| Formula | Symmetry | Case | Method | Cell volume per atom [Å3/atom] |
|---|---|---|---|---|
| MgNi2Te3 | P6322 | +0.8% biaxial strain in the (0001) plane | r2SCAN | 21.0 |